Q: What does r2SCAN give for Sc9Zr4In11 in Cmmm, no. 65?
A: The EFG Vzz (Zr) is 2.20 ×10²¹ V/m², the EFG asymmetry parameter η at the Zr site is 0.12, the magnitude of e²qQ/h at the Zr site is 9.37 MHz and the highest Zr NQR frequency is 2.80 MHz.

Q: What does r2SCAN give for Nd4Si2O7S3 in I4_1/amd, no. 141?
A: The EFG Vzz (Si) is -2.61 ×10²¹ V/m² and the EFG asymmetry parameter η at the Si site is 0.95.

Q: What does r2SCAN give for CuAu3Al2 in C2/m?
A: The EFG Vzz (Cu) is -2.59 ×10²¹ V/m², the EFG asymmetry parameter η at the Cu site is 0.41, the magnitude of e²qQ/h at the Cu site is 13.8 MHz and the highest Cu NQR frequency is 7.08 MHz.

Task: estimate the r2SCAN result for Ca5Mg4Ga in P4/mmm, no. 123.
Answer: EFG Vzz (Ga) -1.60 ×10²¹ V/m², EFG asymmetry parameter η at the Ga site 0.00, magnitude of e²qQ/h at the Ga site 6.61 MHz and highest Ga NQR frequency 3.31 MHz

Task: estimate the r2SCAN+rVV10 result for C16H38Br2N2O2 in P-1, no. 2.
Answer: EFG Vzz (O) -14.4 ×10²¹ V/m², EFG asymmetry parameter η at the O site 0.80, magnitude of e²qQ/h at the O site 8.93 MHz, highest O NQR frequency 2.44 MHz, EFG Vzz (N) -0.196 ×10²¹ V/m² and EFG asymmetry parameter η at the N site 0.60

Q: What does r2SCAN give for YNiSi in Pnma, no. 62?
A: The EFG Vzz (Si) is 2.27 ×10²¹ V/m² and the EFG asymmetry parameter η at the Si site is 0.31.

Q: What does r2SCAN give for CaIn2N2 in R-3m, no. 166?
A: The EFG Vzz (Ca) is -0.75 ×10²¹ V/m², the EFG asymmetry parameter η at the Ca site is 0.00, the magnitude of e²qQ/h at the Ca site is 0.739 MHz, the highest Ca NQR frequency is 0.158 MHz, the EFG Vzz (In) is -2.64 ×10²¹ V/m² and the EFG asymmetry parameter η at the In site is 0.00.

Task: estimate the r2SCAN+U+rVV10 result for Ag3Fe2Br8 in C2/m.
Answer: EFG Vzz (Fe) 15.1 ×10²¹ V/m² and EFG asymmetry parameter η at the Fe site 0.48

Q: What does r2SCAN give for Cs2CeGe3O9 in P63/m?
A: The EFG Vzz (Ge) is -8.24 ×10²¹ V/m², the EFG asymmetry parameter η at the Ge site is 0.92, the magnitude of e²qQ/h at the Ge site is 39.1 MHz and the highest Ge NQR frequency is 6.04 MHz.

Task: estimate the r2SCAN result for InGeTaS5 in P-1, no. 2.
Answer: EFG Vzz (In) -5.27 ×10²¹ V/m², EFG asymmetry parameter η at the In site 0.73, magnitude of e²qQ/h at the In site 98.4 MHz, highest In NQR frequency 15.7 MHz, EFG Vzz (Ge) 4.09 ×10²¹ V/m² and EFG asymmetry parameter η at the Ge site 0.27

Q: What does r2SCAN+U give for CsNp(PO4)2 in P-3?
A: The EFG Vzz (Cs) is 8.75 ×10²¹ V/m², the EFG asymmetry parameter η at the Cs site is 0.00, the magnitude of e²qQ/h at the Cs site is 0.726 MHz, the highest Cs NQR frequency is 0.155 MHz, the EFG Vzz (P) is -5.07 ×10²¹ V/m² and the EFG asymmetry parameter η at the P site is 0.00.

Task: estimate the r2SCAN result for PbHgTc2O8 in R-3m, no. 166.
Answer: EFG Vzz (Pb) -9.11 ×10²¹ V/m², EFG asymmetry parameter η at the Pb site 0.01, EFG Vzz (Tc) 7.32 ×10²¹ V/m², EFG asymmetry parameter η at the Tc site 0.00, magnitude of e²qQ/h at the Tc site 22.8 MHz and highest Tc NQR frequency 3.81 MHz